crystal, symmetry, system, functional, remark, result
Mg6Ga2N, Fm-3m, "(111) surface, 5.0 Å film", hybrid DFT (HSE06), doubtful, N(E) within ~0.2 eV of EF 0.386 states/eV per atom
PdAs2O6 (palladium metaarsenate), No. 162, "(11-20) slab, 7.3 Å film", DFT (r2SCAN), -, computed band gap Eg 0.38 eV
InGaZnO4, R3m, "Li substituting for Ga, 1 in 7", DFT (r2SCAN), -, net spin magnetisation per cell 2 μB; maximum local spin moment 0.244 μB
Sn3Ge4Si5, Cm, "Sb substituting for Sn (next to 2 Ge, 1 Si and 1 Sn), 1 in 6", DFT (PBEsol), doubtful: it relaxed to a cell whose proportions differ from the given one's by over 8%, N(E) within ~0.4 eV of EF 0.218 states/eV per atom